Ru(0001) with one fcc-bound H atom per top-layer Ru atom, I atom (bonded to 3 Ru of the surface) of reacted SiI4 (split into I3Si (on Ru) and I (on Ru)), adsorbed at an areal density of 0.99/nm² by r2SCAN on r2SCAN+rVV10 geometries (remark: other products may be lower) → net Bader charge of the iodine atom in the ground state -0.07 e, Q_Bader of I (final state, incl. core-hole charge) 0.12 e, change in adsorbate Bader electron population from the ground state to the core-hole state (overestimates electron transfer) 0.86
wurtzite Ga0.75Sc0.25N with La on 2.08% of the cation sites, stress-free, one quasi-random Ga35Sc12LaN48 cell by HSE (remark: this method missed its lab check) → calculated energy gap (counting any defect levels) 3.53 eV
a single Au adatom on θ-TaN(0001), with a full layer of NH in the places of the next N by RPBE (remark: the same calculation in r2SCAN+rVV10 missed its lab check on metal adatoms; an idealized termination) → adsorption energy referenced to the isolated gas-phase atom (negative if bound) -0.767 eV
product complex for WF6 + HOSiH2OSiH2OH → W(OSiH2OSiH2OH)F5 + HF in the gas phase, singlet; second reactant: a molecular model of a pair of neighbouring silanols; surface modeled: silica by PW6B95-D3(BJ)//ωB97X-D3(BJ) (remark: not checked against measurements) → enthalpy minus the summed enthalpies of the isolated reactants, all at 298 K -57.3 kJ/mol
ZnO, cobalt atom occupying a zinc lattice site, charge +1, spin 2, about Cs symmetry, nucleus: Co with 4 O at 1.86 to 1.89 Å, part of the defect and with the most spin by PBEsol on HSE06 geometries (remark: not a gapped ground state in this method) → net spin within the atom's Voronoi cell 2.859 electrons
low-density amorphous InGaZnO4 (4.75 g/cm³), Ga atom (neighbours O at 1.82, 1.84, 1.86 and 1.86 Å; nearest metal In at 2.95 Å; 3.3 Å from the defect) at an O vacancy holding one H (charge 0; as H on metal; the missing O was bonded to 2 In and 1 Ga; nearest metals Ga at 1.6 Å, In at 2.3 Å, In at 3.2 Å, Ga at 3.3 Å and In at 3.6 Å) by r²SCAN (remark: a learned potential made the glass; this form is never the stable one in HSE06) → s-like net spin within the atom's PAW radius 0.004 electrons, p-electron spin moment of the atom within its PAW sphere 0.006 electrons, d component of the site-projected spin magnetisation (PAW sphere) 0.002 electrons
In in place of one Si atom 6.1 Å below the Si-terminated CoSi2(111) surface by rev-vdW-DF2 (remark: this method missed its lab check on pure metals; the thin clean slab is slightly more stable with its upper planes slid) → substitution energy of In for Si (In referenced to gas-phase InH3 minus 3/2 H2, Si to solid Si) -0.14 eV
Cl substituting for Ni at the metastable form of the coincidence interface of Si-terminated NiSi2(111) with O-terminated α-quartz SiO2(0001), area per solute 0.88 nm², supercell with 7:4 surface cells, rotation angle 19.1°, in-plane strains in SiO2 of 2.4% and 2.4% by r²SCAN (remark: not checked against measurements; an idealized interface, with no sites tried inside the SiO2; the partner has distorted; the clean interface may be only metastable; a lower, rearranged form isn't counted; the solute relaxes over 1 Å off that site) → energy of the solute at its most stable segregation site minus that on a substitutional site in bulk NiSi2 -5.67 eV